Simulation summary

β-gallium(III) oxide (space group #12), point defect N_O, O site with Ga coordination number 3 and average bond distance 1.91 Å, supercell moment 1 μB for charge +4, 0 μB for charge +3 by HSE06 (remark: it has rearranged away from the named sites; the same atoms are lower as another defect; one charge is never the lowest (negative U); the spin is unsure) -> configuration-coordinate difference ΔQ between the q = +4 and q = +3 equilibrium geometries 3.29 amu^½ Å, peak atomic displacement for the +4/+3 charge-state pair 0.32 angstrom
baddeleyite-type hafnia, point defect As_Hf, net magnetization 0 μB (q = +1), 1 μB (q = 0) by DD-r2SCAN (remark: one charge is never the lowest (negative U)) -> configuration-coordinate difference ΔQ between the q = +1 and q = 0 equilibrium geometries 5.19 amu^½ Å, peak atomic displacement for the +1/0 charge-state pair 0.54 angstrom
alpha-quartz silicon dioxide (space group #154), point defect P_Si, net magnetization 1 μB (q = 0), 0 μB (q = -1), metastable geometry for q = -1 by r²SCAN (remark: one charge is never the lowest (negative U)) -> configuration-coordinate difference ΔQ between the q = 0 and q = -1 equilibrium geometries 2.61 amu^½ Å, peak atomic displacement for the 0/-1 charge-state pair 0.25 angstrom
H_i in the interfacial region of Si3N4 on Si(001), 4.3 Å inside a-Si3N4 from interface 2, coordinated by 1 N (q = +1) or 1 Si (q = -1) by HSE06 (remark: one site in one model; one charge is only metastable; this method missed its lab check; includes rebonding) -> configuration-coordinate difference ΔQ between the 0 and -1 charge states 4.4 amu^½ Å
α-aluminum oxide, point defect Ru_i, net magnetization 2 μB (q = 0), 1 μB (q = -1) by r²SCAN (remark: the spin is unsure; one charge is never the lowest (negative U)) -> configuration-coordinate difference ΔQ between the q = 0 and q = -1 equilibrium geometries 11.19 amu^½ Å, peak atomic displacement for the 0/-1 charge-state pair 0.96 angstrom
beta-silicon nitride, nearest-neighbor Mg_Si–V_N pair, N site with Si coordination number 3 and average bond distance 1.73 Å, supercell moment 0 μB for charge -1, 1 μB for charge -2 by r²SCAN -> configuration-coordinate difference ΔQ between the q = -1 and q = -2 equilibrium geometries 2.11 amu^½ Å, peak atomic displacement for the -1/-2 charge-state pair 0.24 angstrom
Al2O3/Al0.25Ga0.75N(0001) interface with a nearby oxygen vacancy, in a-Al2O3, 0.8 Å from interface 1 with the Ga face (0001) of Al0.25Ga0.75N, bonded to 2 Al and 1 Ga by HSE06 (remark: one site in one model; a nearby site is lower; a lower state of another sort isn't counted; a lower structure may be missing; this method missed its lab check; includes rebonding) -> configuration-coordinate difference ΔQ between the +2 and 0 charge states 7.7 amu^½ Å
wurtzite gallium(III) nitride, point defect Pt_Ga, net magnetization 3 μB (q = 0), 2 μB (q = -1) by r²SCAN -> configuration-coordinate difference ΔQ between the q = 0 and q = -1 equilibrium geometries 4.43 amu^½ Å, peak atomic displacement for the 0/-1 charge-state pair 0.29 angstrom
interstitial H near the interface of SiO2 on Si0.75Ge0.25(001) strained to Si, 2.0 Å inside a-SiO2 from interface 2, coordinated by 1 O (q = +1) or 1 H (q = -1) by HSE06 (remark: one site in one model; a metastable level; the defect moves or rebonds away from this site; this method missed its lab check; includes rebonding) -> configuration-coordinate difference ΔQ between the +1 and 0 charge states 3.1 amu^½ Å
oxygen interstitial close to the amorphous HfO2/amorphous In3GaZn2O8 interface, 5.8 Å into the amorphous In3GaZn2O8 from interface 2, bonded to 1 O at charge +2, bonded to 1 Ga + 2 In + 1 Zn at charge -2 by HSE06 (remark: one site in one model; a metastable level; the glass itself may hold the carrier; includes a wider rearrangement of the stack; the defect moves or rebonds away from this site; not converged with the cell's size; this method missed its lab check; includes rebonding) -> configuration-coordinate difference ΔQ between the +2 and +1 charge states 29.3 amu^½ Å
monoclinic zirconium dioxide (space group #14), point defect S_O, O site with Zr coordination number 3 and average bond distance 2.09 Å, supercell moment 1 μB for charge +1, 0 μB for charge 0 by HISS (remark: it has rearranged away from the named sites; one charge is never the lowest (negative U)) -> configuration-coordinate difference ΔQ between the q = +1 and q = 0 equilibrium geometries 2.88 amu^½ Å, peak atomic displacement for the +1/0 charge-state pair 0.38 angstrom
zinc-blende gallium(III) arsenide, point defect Pt_Ga, net magnetization 0 μB (q = -1), 1 μB (q = -2) by r²SCAN (remark: the spin is unsure) -> configuration-coordinate difference ΔQ between the q = -1 and q = -2 equilibrium geometries 4.65 amu^½ Å, peak atomic displacement for the -1/-2 charge-state pair 0.18 angstrom
diamond cubic Si (space group Fd-3m), Nb on Si's site, net spin 0 μB at charge +1 and 1 μB at charge 0 by HSE06 -> configuration-coordinate difference ΔQ between the q = +1 and q = 0 equilibrium geometries 9.56 amu^½ Å, peak atomic displacement for the +1/0 charge-state pair 0.86 angstrom
O-vacancy defect near the Al2O3–4H-SiC(0001) interface, Si-face (0001) 4H-SiC/a-Al2O3 interface 1, site 2.9 Å into the Al2O3, bonded to 3 Al by HSE06 (remark: one site in one model; includes a wider rearrangement of the stack; not converged with the cell's size; a lower structure may be missing; this method missed its lab check; includes rebonding) -> configuration-coordinate difference ΔQ between the +2 and 0 charge states 20.3 amu^½ Å
N vacancy in the near-interface region of Si3N4 on polar-face Al0.25Ga0.75N, Al0.25Ga0.75N (000-1) N-face against Si3N4, interface 2, 3.3 Å into Al0.25Ga0.75N, site bonded to 1 Al + 3 Ga by HSE06 (remark: one site in one model; this method missed its lab check; includes rebonding) -> configuration-coordinate difference ΔQ between the +1 and -1 charge states 8.6 amu^½ Å
4H-silicon carbide, nearest-neighbor Ga_Si–V_C pair, Si at the h site, C at the k site, total moment 1 μB for q = 0 and 0 μB for q = -1, metastable geometry for q = 0 by HSE06 -> configuration-coordinate difference ΔQ between the q = 0 and q = -1 equilibrium geometries 2.14 amu^½ Å, peak atomic displacement for the 0/-1 charge-state pair 0.17 angstrom
interstitial H near SiO2 on the (0001) and (000-1) faces of 4H-SiC, 2.0 Å into the amorphous SiO2 from interface 2, the C face, (000-1), of 4H-SiC against SiO2, bonded to 1 O at charge +1, bonded to 1 C at charge -1 by HSE06 (remark: one site in one model; its depth differs with its charge; this method missed its lab check; includes rebonding) -> configuration-coordinate difference ΔQ between the +1 and -1 charge states 8.3 amu^½ Å
zinc-blende Si0.5Ge0.5, point defect Fe_Si, alloy with ordered site occupancy, spin-only moment 4 μ_B at charge state 0, 5 μ_B at charge state -1 by HISS (remark: the spin is unsure) -> configuration-coordinate difference ΔQ between the q = 0 and q = -1 equilibrium geometries 1.34 amu^½ Å, peak atomic displacement for the 0/-1 charge-state pair 0.07 angstrom
ordered Hf0.5Zr0.5O2 (space group #7), point defect Pt_Hf, net magnetization 1 μB (q = -1), 0 μB (q = -2), metastable geometry for q = -1 by HISS -> configuration-coordinate difference ΔQ between the q = -1 and q = -2 equilibrium geometries 2.88 amu^½ Å, peak atomic displacement for the -1/-2 charge-state pair 0.44 angstrom
wurtzite AlN (space group P63mc), vacancy of N, net spin 1 μB at charge +2 and 0 μB at charge +1 by HSE06 -> configuration-coordinate difference ΔQ between the q = +2 and q = +1 equilibrium geometries 2.72 amu^½ Å, peak atomic displacement for the +2/+1 charge-state pair 0.41 angstrom
rutile titania (space group #136), point defect Ag_Ti, net magnetization 0 μB (q = +1), 1 μB (q = 0) by HISS (remark: the same atoms are lower as another defect; depends on the cell's size) -> configuration-coordinate difference ΔQ between the q = +1 and q = 0 equilibrium geometries 1.36 amu^½ Å, peak atomic displacement for the +1/0 charge-state pair 0.13 angstrom
hydrogen interstitial close to the amorphous Al2O3/amorphous InGaZn4O7 interface, 3.9 Å inside a-Al2O3 from interface 1, coordinated by 1 O (q = +1) or 2 Al (q = -1) by HSE06 (remark: one site in one model; one charge is only metastable; this method missed its lab check; includes rebonding) -> configuration-coordinate difference ΔQ between the +1 and -1 charge states 12.8 amu^½ Å
interstitial H near the interface of GeO2 on Ge(001), 4.2 Å into the Ge from interface 1, bonded to 2 Ge at charge +1, bonded to 1 Ge at charge -1 by HSE06 (remark: one site in one model; its rebonding leaves an atom further out short of a bond; this method missed its lab check; includes rebonding) -> configuration-coordinate difference ΔQ between the +1 and -1 charge states 10.5 amu^½ Å
IGZO (space group #10), point defect Cr_Ga, cation-ordered structure, total magnetic moment 1 μB for q = +2 and 2 μB for q = +1 by HISS -> configuration-coordinate difference ΔQ between the q = +2 and q = +1 equilibrium geometries 2.33 amu^½ Å, peak atomic displacement for the +2/+1 charge-state pair 0.16 angstrom
germanium-I, point defect Rh_Ge, net magnetization 1 μB (q = 0), 0 μB (q = -1) by HISS -> configuration-coordinate difference ΔQ between the q = 0 and q = -1 equilibrium geometries 3.59 amu^½ Å, peak atomic displacement for the 0/-1 charge-state pair 0.17 angstrom
Si vacancy near the interface of SiO2 on Si(001) under 1.5% biaxial tension, 2.1 Å on the Si side of interface 1, site bonded to 4 Si atoms by HSE06 (remark: one site in one model; one charge is only metastable; the defect moves or rebonds away from this site; includes a wider rearrangement of the stack; a lower state of another sort isn't counted; this method missed its lab check; includes rebonding) -> configuration-coordinate difference ΔQ between the -1 and -2 charge states 11.9 amu^½ Å
hydrogen interstitial close to the amorphous Al2O3/amorphous InGaZnO4 interface, 5.2 Å inside a-Al2O3 from interface 2, coordinated by 1 O (q = +1) or 3 Al (q = -1) by HSE06 (remark: one site in one model; one charge is only metastable; its depth differs with its charge; this method missed its lab check; includes rebonding) -> configuration-coordinate difference ΔQ between the +1 and -1 charge states 10.1 amu^½ Å